{"formula": "oxygen at the asymmetric (9 -5 -4 -3)/(-3 8 -5 -7) grain boundary with 77° misorientation in hexagonal close-packed ruthenium", "case": "lowest-energy decoration found, 4.35 solute atoms per nm²", "xc": "r2SCAN", "smallest distance between an oxygen atom and any ruthenium atom [Å]": 1.95, "average Bader charge of the oxygen solutes [e]": -0.94, "mean Voronoi cell volume of solute O [Å^3]": 10.7}